First-principles data

the reaction N2O* → NO* + N* on Ir(111) by harmonic transition-state theory on rev-vdW-DF2 (remark: this method missed its lab check on barriers) => log10 k_f(200 °C) in s⁻¹ 9.9, log10 k_f(300 °C) in s⁻¹ 10.4, log10 k_f(400 °C) in s⁻¹ 10.8, base-10 logarithm of the per-site reverse rate constant in s⁻¹ at 300 °C and unit coverages -1.1, log10 of the reaction probability per incident gas molecule at 300 °C -1.0
O2* → 2 O* on O-precovered Ru(0001) (5.9 O/nm²), 1.02 nm² of surface per periodic cell by harmonic transition-state theory on r2SCAN+rVV10//rev-vdW-DF2 (remark: the same calculation in rev-vdW-DF2 missed its lab check on clean surfaces' barriers; no saddle, as the path falls straight to the products) => log10 k_f(200 °C) in s⁻¹ 12.5, log10 k_f(300 °C) in s⁻¹ 12.6, log10 k_f(400 °C) in s⁻¹ 12.7, base-10 logarithm of the per-site reverse rate constant in s⁻¹ at 300 °C and unit coverages -13.3